DFT results

Q: What does LAK on r²SCAN geometries give for an O vacancy (charge +1; the missing O was bonded to 3 Ga; nearest metals Ga at 1.6 Å, Ga at 1.8 Å, Ga at 2.1 Å, Ga at 3.2 Å and Ga at 3.9 Å) in amorphous ternary oxide containing indium and gallium in a mole ratio of 1 to 5 (remark: not checked against measurements; a learned potential made the glass; this form is never the stable one in HSE06)?
A: The rms EPR linewidth ΔB_rms (whole pattern, In, Ga and H hyperfine structure) is 68.3 mT, the RMS field spread σ_B of the whole In, Ga and H EPR hyperfine pattern about its center of gravity (largest single-nucleus contribution excluded) is 24.7 mT and the spin participation ratio (as a fraction of a cell of about 180 atoms) is 0.041.

Task: estimate the r²SCAN molecular dynamics result for the recoil ejection of N from the surface of bare TiN(100) slab (topmost N, bonded to 5 Ti atoms of the slab, initial velocity along the outward normal, 0.71 nm² supercell, T = 0 K) (remark: not checked against measurements).
Answer: outward kinetic energy of escaped nitrogen (estimated, 9.635 eV recoil) 0.37 eV and outward kinetic energy of escaped nitrogen (estimated, 12.01 eV recoil) 2.97 eV

Task: estimate the HSE06 on r²SCAN geometries result for an O atom (bonded to 4 In; 3.23 Å from the defect) at an O vacancy holding two H (charge 0; as two H on metals; the missing O was bonded to 4 In; nearest metals In at 2.0 Å, In at 2.2 Å, In at 2.3 Å, In at 2.6 Å and In at 3.7 Å) in In2O3 with an amorphous structure (remark: such values missed their lab check; a learned potential made the glass).
Answer: C_Q (e²qQ/h) of ¹⁷O -2.89 MHz

Task: estimate the ωB97M-V//ωB97X-D3(BJ) result for gaseous MoCl4⁻ (anion of: molybdenum tetrachloride).
Answer: spin multiplicity of the ground state 4

Task: estimate the transition-state theory on optB88-vdW//r²SCAN+rVV10 result for the reaction O-H* + AlMe2(OiPr) → O-AlMe(OiPr)* + CH4 (AlMe2(OiPr) = isopropoxodimethylaluminium) at a full inhibitor layer of bis(dimethylamino)dimethylsilane (bound by SiMe2(NMe2)2 + H* → SiC4H12N* + C2H7N; 1.8 per nm²), less one molecule per cell, on amorphous Al2O3 with 7.2 OH per 100 Å² of surface (supercell area 1.11 nm², p_gas = 10 Pa) (remark: not checked against measurements; one patch of a glass that a learned potential made; the slab has a lower form; with estimated vibrations).
Answer: log10(r_net / s⁻¹) per site at 150 °C, competing reactions neglected 4.4, log10(r_net / s⁻¹) per site at 250 °C, competing reactions neglected 4.3 and log10(r_net / s⁻¹) per site at 350 °C, competing reactions neglected 4.3

Task: estimate the r2SCAN result for a Zn atom (bonded to 4 O; 3.73 Å from the defect) at an O vacancy (charge 0; the missing O was bonded to 2 In, 1 Ga and 1 Zn; nearest metals Zn at 1.7 Å, Ga at 1.7 Å, In at 2.6 Å, In at 3.0 Å and In at 3.7 Å) in a-In–Ga–Zn–O with cation ratio In:Ga:Zn = 3:2:1 (remark: not checked against measurements; a learned potential made the glass; with the core hole its sign may differ).
Answer: initial-state ΔBE(Zn 1s) vs. the Zn mean in the defect-free film 0.00 eV and change in the atom's initial-state Zn 1s binding energy on introducing the defect -0.09 eV

Task: estimate the RPBE on r²SCAN+rVV10 geometries result for Co single atom on defective free-standing 1H-WSe2 monolayer with a four-atom vacancy (1 W + 3 neighbouring Se) cut from the upper side (remark: not checked against measurements; assumes that the spin changes freely; leaving the opening costs more).
Answer: permeation barrier through the sheet from the upper side, relative to the adsorption site where the atom lands 0.04 eV

Q: What does rev-vdW-DF2//r²SCAN+rVV10 give for the removal of one surface atom as ZnF2(g) on HF-adsorbed fluorinated w-ZnO(10-10) (rearranged, with surface F, 0.7 HF/nm²) (in-plane supercell area: 1.34 nm2) (remark: not checked against measurements; a rebuilt layer, which a real surface needn't reach; an upper bound)?
A: The removal energy of the most easily removed site found, with surface species providing any ligands is 2.87 eV.

Q: What does rev-vdW-DF2//r²SCAN+rVV10 give for the reaction 1/2 Cl2(g) → Cl(surface) on platinum (111) surface, bare before adsorption, with 3.7 × 10¹⁴ Cl atoms/cm² adsorbed (in-plane supercell area: 0.80 nm2) (remark: r2SCAN+rVV10 missed its lab check; r2SCAN+rVV10's magnetism here may be an artefact)?
A: The mean reaction energy between zero coverage and this coverage is -1.40 eV and the average ΔE of reaction over the coverage range from 1.2 per nm² to the present coverage is -1.38 eV.

Q: What does B3LYP-D4/C-PCM with 12 explicit outer waters give for aqueous [ZrCl(OH)2(H2O)3]⁺ (octahedral, singlet)?
A: The mean length of the Zr–Cl bonds is 2.533 Å, the mean Zr–OH bond distance is 1.989 Å, the mean Zr–O(water) bond distance is 2.224 Å, the number of H-bonds donated by the solute to the outer waters is 7 and the number of H-bonds accepted from outer-shell waters is 4.

Q: What does r²SCAN + Boltzmann transport with a constant mean free path give for YIrGe2 in #71 (r2SCAN-relaxed structure, a < b < c) (remark: this method missed its lab check; so anisotropic that a polycrystal's value can lie far from the mean)?
A: The normal Hall coefficient at 295 K (low field along a, negative for n-type conduction) is -23.5 ×10⁻¹⁰ m³/C, the normal Hall coefficient at 295 K (low field along b, negative for n-type conduction) is 4.87 ×10⁻¹⁰ m³/C, the R_H (ordinary, B → 0, B ∥ c, T = 295 K, negative if electron-like) is 4.31 ×10⁻¹⁰ m³/C and the direction-averaged ordinary low-field Hall coefficient R_H at 295 K (negative for electrons) is -4.78 ×10⁻¹⁰ m³/C.

Task: estimate the r²SCAN molecular dynamics result for the N PKA in AlN in #186 (wurtzite phase, primary knock-on atom with 4 Al nearest neighbors, 192-atom simulation cell, T = 0 K, initial velocity toward one of them ~3° off the bond, 3° from the vector to a nearest neighbor and 71° from the c-axis, aimed 0.1 Å wide of the Al atom 1.9 Å ahead) (remark: not checked against measurements).
Answer: threshold displacement energy for any permanent damage 37.4 eV and threshold displacement energy for Frenkel pair formation (not necessarily involving the struck atom) 37.4 eV